Simulation summary

HSE06+D3 predicts that CsAs₄O₆F (C2/m, no. 12) has an energy relative to competing phases of 3 meV/atom. r2SCAN gives K₂Na₂Mg₃H₁₀ (I4/mmm, no. 139) an energy relative to competing phases of 34 meV/atom.